An O atom (in C5H10O2; bonded to H and C; accepting an H bond from O) of reacted tBuCOOH (turned into C6H13O2 (with CH3 from the slab, on Si)) on trimethylsilylated α-cristobalite SiO2(101) (2.4 OSiMe3/nm², 2.4 OH/nm²) (areal coverage of 0.61 per square nanometer) was studied in r²SCAN ΔSCF on r²SCAN+rVV10 geometries (remark: its lab check passed, but had no case like this; one of several forms of this termination; other products may be lower), where its BE(O 1s) relative to E_vac of the surface prior to adsorption (single-line experimental calibration) equals 537.95 eV, its oxygen 1s core-electron binding energy shift (ΔCEBE) from the same level in the substrate equals 0.68 eV, its ΔBE_initial(O 1s) vs. substrate peak equals 0.57 eV and its final-state contribution to the O 1s core-level shift relative to the substrate peak equals 0.11 eV.